| crystal | symmetry | functional | result |
|---|---|---|---|
| scheelite-type yttrium orthovanadate | - | r²SCAN | 1D u_rms(Y) at 0 K 0.035 Å; 1D u_rms(V) at 0 K 0.037 Å; 1D u_rms(O) at 0 K 0.057 Å |
| orthorhombic AgCuIn2S8Sn2 | No. 44 | r²SCAN | 1D u_rms(Ag) at 0 K 0.047 Å; 1D u_rms(Cu) at 0 K 0.058 Å; 1D u_rms(In) at 0 K 0.041 Å; 1D u_rms(Sn) at 0 K 0.038 Å; 1D u_rms(S) at 0 K 0.050 Å |
| brownmillerite (tetracalcium aluminoferrite) | - | r2SCAN+U | 1D u_rms(Ca) at 0 K 0.049 Å; 1D u_rms(Fe) at 0 K 0.040 Å; 1D u_rms(Al) at 0 K 0.043 Å; 1D u_rms(O) at 0 K 0.058 Å |
| rhombohedral F6NiPd | No. 148 | r2SCAN+U | 1D u_rms(Ni) at 0 K 0.040 Å; 1D u_rms(Pd) at 0 K 0.032 Å; 1D u_rms(F) at 0 K 0.060 Å |
| tetragonal As4BeCdGe2 | No. 82 | r²SCAN | 1D u_rms(Be) at 0 K 0.071 Å; 1D u_rms(Cd) at 0 K 0.043 Å; 1D u_rms(Ge) at 0 K 0.041 Å; 1D u_rms(As) at 0 K 0.041 Å |
| monoclinic MgTi2O5 (magnesium dititanate) | No. 15 | r²SCAN | 1D u_rms(Mg) at 0 K 0.050 Å; 1D u_rms(Ti) at 0 K 0.039 Å; 1D u_rms(O) at 0 K 0.054 Å |
| Li3P7 | P212121 | r²SCAN | 1D u_rms(Li) at 0 K 0.103 Å; 1D u_rms(P) at 0 K 0.057 Å |
| rhombohedral GeIn2NiO6 | No. 146 | r2SCAN+U | 1D u_rms(Ni) at 0 K 0.039 Å; 1D u_rms(In) at 0 K 0.032 Å; 1D u_rms(Ge) at 0 K 0.033 Å; 1D u_rms(O) at 0 K 0.052 Å |
| trigonal CdMgSSe | No. 156 | r2SCAN+rVV10 | 1D u_rms(Mg) at 0 K 0.061 Å; 1D u_rms(Cd) at 0 K 0.047 Å; 1D u_rms(Se) at 0 K 0.046 Å; 1D u_rms(S) at 0 K 0.055 Å |
| tetragonal As2InO8Sc | No. 119 | r²SCAN | 1D u_rms(Sc) at 0 K 0.041 Å; 1D u_rms(In) at 0 K 0.033 Å; 1D u_rms(As) at 0 K 0.033 Å; 1D u_rms(O) at 0 K 0.058 Å |
| cubic Ca6GeO8 | No. 225 | r²SCAN | 1D u_rms(Ca) at 0 K 0.045 Å; 1D u_rms(Ge) at 0 K 0.034 Å; 1D u_rms(O) at 0 K 0.055 Å |
| orthorhombic AgF5Zn2 | No. 63 | r²SCAN | 1D u_rms(Ag) at 0 K 0.051 Å; 1D u_rms(Zn) at 0 K 0.044 Å; 1D u_rms(F) at 0 K 0.067 Å |
| rankinite (tricalcium disilicate) | - | r²SCAN | 1D u_rms(Ca) at 0 K 0.048 Å; 1D u_rms(Si) at 0 K 0.042 Å; 1D u_rms(O) at 0 K 0.059 Å |
| monoclinic BeP2 (beryllium diphosphide) | No. 14 | r²SCAN | 1D u_rms(Be) at 0 K 0.064 Å; 1D u_rms(P) at 0 K 0.046 Å |
| Cs2NaYSb2 | Ibam | r2SCAN+rVV10 | 1D u_rms(Cs) at 0 K 0.053 Å; 1D u_rms(Na) at 0 K 0.075 Å; 1D u_rms(Y) at 0 K 0.043 Å; 1D u_rms(Sb) at 0 K 0.045 Å |
| hexagonal GeLi8O6 | No. 185 | r²SCAN | 1D u_rms(Li) at 0 K 0.079 Å; 1D u_rms(Ge) at 0 K 0.036 Å; 1D u_rms(O) at 0 K 0.056 Å |
| monoclinic Fe2O4Sr | No. 11 | r2SCAN+U | 1D u_rms(Sr) at 0 K 0.038 Å; 1D u_rms(Fe) at 0 K 0.039 Å; 1D u_rms(O) at 0 K 0.054 Å |
| tetragonal AlCu2GaSe4 | No. 121 | r²SCAN | 1D u_rms(Cu) at 0 K 0.053 Å; 1D u_rms(Ga) at 0 K 0.044 Å; 1D u_rms(Al) at 0 K 0.052 Å; 1D u_rms(Se) at 0 K 0.042 Å |
| normal spinel magnesium orthotitanate | - | r²SCAN | 1D u_rms(Mg) at 0 K 0.048 Å; 1D u_rms(Ti) at 0 K 0.036 Å; 1D u_rms(O) at 0 K 0.053 Å |
| BaPtSi | P213 | r²SCAN | 1D u_rms(Ba) at 0 K 0.039 Å; 1D u_rms(Pt) at 0 K 0.032 Å; 1D u_rms(Si) at 0 K 0.050 Å |
| AlB2-type magnesium diboride | - | r²SCAN | 1D u_rms(Mg) at 0 K 0.051 Å; 1D u_rms(B) at 0 K 0.054 Å |
| AgHg2AlTe4 | I-42m | r2SCAN+rVV10 | 1D u_rms(Ag) at 0 K 0.054 Å; 1D u_rms(Hg) at 0 K 0.048 Å; 1D u_rms(Al) at 0 K 0.056 Å; 1D u_rms(Te) at 0 K 0.043 Å |
| trigonal FeLaO6Te | No. 163 | r2SCAN+U | 1D u_rms(La) at 0 K 0.035 Å; 1D u_rms(Fe) at 0 K 0.040 Å; 1D u_rms(Te) at 0 K 0.029 Å; 1D u_rms(O) at 0 K 0.057 Å |
| ScInS3 | Cmc21 | r2SCAN+rVV10 | 1D u_rms(Sc) at 0 K 0.049 Å; 1D u_rms(In) at 0 K 0.043 Å; 1D u_rms(S) at 0 K 0.053 Å |